{"compound": "Dy2SiO4Se", "space_group": "Pbcm", "method": "r2SCAN", "me* (DOS) [m₀]": 3.1, "CB effective density of states at room temperature [per cm³]": 1.4e+20, "splitting between the lowest and second-lowest conduction bands [eV]": 0.02, "effective mass (holes) [m₀]": 0.95, "hole density-of-states effective mass [m₀]": 4.6, "effective density of states at the valence band edge at room temperature [per cm³]": 2.5e+20}
{"compound": "monoclinic Ti₂VTe₄", "space_group": "Cm", "method": "r2SCAN", "bulk modulus [GPa]": 51}
{"compound": "Tl4NpSe4", "space_group": "C2/m", "method": "r2SCAN+rVV10", "magnitude of ms(Np) with SOC [μB]": 2.90, "total spin mag. moment incl. SO coupling [μB per formula unit]": 2.88}
{"compound": "SnP7", "space_group": "P21/c", "method": "HSE06", "computed lowest direct bandgap [eV]": 1.39, "computed Eg (with SOC) [eV]": 1.02, "computed direct band gap with SOC [eV]": 1.38}
{"compound": "rhombohedral K₃La₃PaS₈", "space_group": "R3̄m", "method": "r2SCAN+rVV10", "depth of the opposite-spin VBM below the overall VBM [eV]": 2.42, "E_CBM(opposite spin) − E_CBM [eV]": 0.08}
{"compound": "tetragonal Mg₅Rh₄Pt", "space_group": "P4/mmm", "method": "r2SCAN", "mean net atomic charge of Mg from Bader analysis [e]": 1.59, "mean net atomic charge of Rh from Bader analysis [e]": -1.58, "mean net atomic charge of Pt from Bader analysis [e]": -1.63}
{"compound": "orthorhombic Ta₆Fe₅Co", "space_group": "Immm", "method": "r2SCAN", "Vzz(Co) [×10²¹ V/m²]": 0.35, "EFG asymmetry parameter η at the Co site": 0.14, "abs(CQ) for Co [MHz]": 3.59, "maximum cobalt nuclear quadrupole resonance (NQR) frequency [MHz]": 0.767}
{"compound": "CsBSe3", "space_group": "P21/c", "method": "r2SCAN+rVV10", "Vzz(Cs) [×10²¹ V/m²]": 5.75, "EFG asymmetry parameter η at the Cs site": 0.61, "abs(CQ) for Cs [MHz]": 0.477, "maximum cesium nuclear quadrupole resonance (NQR) frequency [MHz]": 0.098, "Vzz(B) [×10²¹ V/m²]": -0.32, "EFG asymmetry parameter η at the B site": 0.07}